Calculated properties

Within PET-OMat-S (machine-learned potential), SnCdS2 (P-3m1) (on the lattice of SnHgS2) (remark: doubtful: it relaxed to a cell whose proportions differ from the given one's by over 8%) is found to have a bulk modulus of 13 GPa.